monoclinic HfO2 (P21/c), Ba on Hf's site next to Nb on Hf's site, charge -2, spin 1/2, about C1 symmetry, nucleus: Hf with 7 O at 2.05 to 2.23 Å, 3.37 Å from the atom with the most spin | PBEsol on HSE06 geometries (remark: hardly checked against measurements for such a metal; the isotropic part lacks core polarization) | A_iso(¹⁷⁷Hf): 20.1 MHz | axial part (A∥ − A_iso)/2 of the ¹⁷⁷Hf hyperfine tensor: 0.41 MHz
HfZrO4 (hafnium zirconium oxide) (Pc), Ta on the Hf site adjacent to La on the Hf site, polar orthorhombic phase, Hf and Zr in alternate (001) planes, charge -1, spin 1/2, about C1 symmetry, nucleus: Hf with 7 O at 2.04 to 2.27 Å, 5.11 Å from the atom with the most spin | DD-PBE0 on HSE06 geometries (remark: hardly checked against measurements for such a metal; the isotropic part lacks core polarization) | A_iso(¹⁷⁷Hf): 1.25 MHz | axial part (A∥ − A_iso)/2 of the ¹⁷⁷Hf hyperfine tensor: 0.03 MHz